Computed values

DFT (r2SCAN) run on SnGaKS₄ [I4̄] finished: lowest Γ-point phonon frequency excluding acoustic modes (imaginary reported as negative) = 71.92 cm^-1, average high-frequency dielectric constant = 4.405, polarization-averaged long-wavelength refractive index = 2.099, optical birefringence (extraordinary minus ordinary) = -0.052
PET-MAD-S 1.6+D3(BJ) (machine-learned potential) run on LiInS2 [P-4m2] finished: lowest Γ-point phonon frequency excluding acoustic modes (imaginary reported as negative) = 96.13 cm^-1